First-principles data

[r2SCAN+rVV10] CH2F2 adsorbed on Cl-terminated Si(100)-(2×1) with one Cl per dimer atom, associative (non-dissociative) adsorption at 0.85 nm⁻²: shortest non-bonded adsorbate F to surface Cl distance = 3.20 angstrom, largest change in d(C–F) from the free to the adsorbed molecule = 0.003 angstrom, largest change in d(C–H) from the free to the adsorbed molecule = -0.001 angstrom